Computed values

Formula, System, Functional, Remark, Result
pristine (110) surface of rutile GeO2, "ordered monolayer of the amine C12H27N (R-NH2 → RNH2*, R = dodecyl)", rev-vdW-DF2, "not checked against measurements; sensitive to the slab's thickness; a small difference, which magnifies errors", differential reaction energy per molecule from 2.80 to 3.74 molecules/nm² (negative = favorable) -1.6 eV
"bare tetragonal SrTiO3(001), SrO-ended", "ordered monolayer of the amine C18H39N (R-NH2 → RNH2*, R = octadecyl)", optB88-vdW on rev-vdW-DF2 geometries, "not checked against measurements; a small difference, which magnifies errors", differential reaction energy per molecule from 3.30 to 4.95 molecules/nm² (negative = favorable) -3.0 eV
H-capped Si(111) (every first-layer Si bearing a single H), "ordered monolayer of the alkene C13H27N (Si-H* + R-CH=CH2 → Si-CH2CH2R*, R = 11-aminoundecyl)", BEEF-vdW on rev-vdW-DF2 geometries, "not checked against measurements; a small difference, which magnifies errors", differential reaction energy per molecule from 3.13 to 3.91 molecules/nm² (negative = favorable) -1.4 eV; differential reaction energy per molecule from 3.91 to 5.21 molecules/nm² (negative = favorable) 2.4 eV
hydroxylated α-Al2O3(0001) surface with 15.3 bridging OH groups per nm², "ordered monolayer of the aminosilane C10H16F9NSi (O-H* + R-SiMe2(NMe2) → O-SiMe2R* + HNMe2, R = 1H,1H,2H,2H-perfluorohexyl)", rev-vdW-DF2, "not checked against measurements; a small difference, which magnifies errors", differential reaction energy per molecule from 2.04 to 2.56 molecules/nm² (negative = favorable) -0.5 eV; differential reaction energy per molecule from 2.56 to 3.41 molecules/nm² (negative = favorable) 4.4 eV